{"formula": "clean, distorted cubic TaN(100) surface", "case": "C atom (in C5H7O; bonded to 3 H and C; one of 2 alike) of reacted acetylacetone (enol) (split into C5H7O (on Ta) and OH (on Ta)), 0.65 nm⁻² coverage", "xc": "RPBE ΔSCF on r²SCAN+rVV10 geometries", "remark": "not checked against measurements; the thin slab distorts; the surface is metastable, as it has a lower form; the slab is probably too thin, so it may be 0.4 eV off; other products may be lower", "core-level C 1s binding-energy shift (relative to C bonded to 3 H and C in gaseous Hacac, 1.49 Å from its heavy neighbour, after adding the adsorbate-free surface's work function) [eV]": -3.19}
{"formula": "tetragonal TiTaN₂", "sg": "I4₁/amd", "case": "diffusion of interstitial Li, ordered alloy", "xc": "RPBE on r²SCAN geometries", "remark": "not checked against measurements", "barrier to long-range 3D migration [eV]": 1.16, "transition-state solution energy of Li, highest saddle, vs. elemental bulk Li [eV]": 4.95}
{"formula": "cubic tantalum metal (Ta)", "sg": "Im-3m", "case": "under equibiaxial tensile strain in the (111) plane, relaxed along the normal", "xc": "r²SCAN", "remark": "past the first instability in r2SCAN", "in-plane Cauchy stress (σ1 + σ2)/2 under 20% biaxial strain [GPa]": 34.2, "in-plane Cauchy stress (σ1 + σ2)/2 under 22% biaxial strain [GPa]": 35.1, "in-plane Cauchy stress (σ1 + σ2)/2 under 24% biaxial strain [GPa]": 35.4, "in-plane Cauchy stress (σ1 + σ2)/2 under 26% biaxial strain [GPa]": 35.5, "in-plane Cauchy stress (σ1 + σ2)/2 under 28% biaxial strain [GPa]": 35.2, "in-plane Cauchy stress (σ1 + σ2)/2 under 30% biaxial strain [GPa]": 34.6}
{"formula": "a-HfO₂ with a surface OH coverage of 6.7 per nm²", "case": "reaction O-[C4H12NSi]* + HfCl4 → O-HfCl3* + [C4H12NSi]Cl at a full inhibitor layer of bis(dimethylamino)dimethylsilane (bound by SiMe2(NMe2)2 + H* → SiC4H12N* + C2H7N; 1.7 per nm²), less one molecule per cell,, at a gas pressure of 10 Pa, in a 1.19 nm² simulation cell", "xc": "transition-state theory on rev-vdW-DF2//r²SCAN+rVV10", "remark": "not checked against measurements; from a constrained structure, not a true saddle; one patch of a glass that a learned potential made; other bonds change too; with estimated vibrations", "lg(k/s⁻¹) for the reaction starting from the adsorbed state, 250 °C": -3.2}
{"formula": "amorphous Si₃N₄ film surface with NH₂ and NH site densities of 4.3 and 4.3 nm⁻², respectively", "case": "reaction [C11H19O2]* + HfCl4 → Cl* + [C11H19O2]HfCl3 at a full inhibitor layer of 2,2,6,6-tetramethyl-3,5-heptanedione (enol) (bound by Hthd + NH2* → C11H19O2* + NH3; 1.7 per nm²), at a gas pressure of 10 Pa, in a 1.16 nm² simulation cell", "xc": "transition-state theory on HSE06-D3(BJ)//r²SCAN+rVV10", "remark": "not checked against measurements; from a constrained structure, not a true saddle; its edge-sharing tetrahedra may be unusually reactive; one patch of a glass that a learned potential made; the final products' energy is unknown; the slab has a lower form; with estimated vibrations", "log₁₀ of the net reaction rate per surface site (s⁻¹) at 150 °C, side reactions ignored": -34.8, "log₁₀ of the net reaction rate per surface site (s⁻¹) at 250 °C, side reactions ignored": -28.5, "log₁₀ of the net reaction rate per surface site (s⁻¹) at 350 °C, side reactions ignored": -24.2}
{"formula": "gaseous CrBr4", "case": "name: chromium tetrabromide", "xc": "ωB97X-D3(BJ)", "Cr–Br interatomic distance (central atom to ligand) [Å]": 2.235, "smallest angle between two Cr–Br bonds at the same Cr atom [degrees]": 109, "maximum Br-Cr-Br angle [degrees]": 110}
{"formula": "gaseous NbCl5(OH2)⁻", "case": "doublet, anion of: aquapentachloroniobium", "xc": "ωB97X-D3(BJ)", "Hirshfeld charge q(Nb) [e]": 0.54, "minimum Hirshfeld charge on a single Cl atom [e]": -0.38, "max. Hirshfeld charge on one Cl atom [e]": -0.27, "Hirshfeld charge on the aqua ligand [e]": 0.10, "Hirshfeld spin population ρ_spin(Nb)": 0.81, "min. Hirshfeld spin on one Cl atom": 0.01}
{"formula": "bond scission in a free Ni(C₂H₄)(CO) molecule to form Ni(C₂H₄) and CO", "xc": "PBE0-D3(BJ)//ωB97X-D3(BJ)", "remark": "not checked against measurements", "bond cleavage energy at 0 K [eV]": 2.09}